DFT results

Ba7Ca2Mn3Nb2O20 in R-3m by r2SCAN+U → calculated Eg 2.92 eV
Li4 Mo3 O8 in C2, no. 5 by r2SCAN+U+rVV10 → heat of formation -2.07 eV atom⁻¹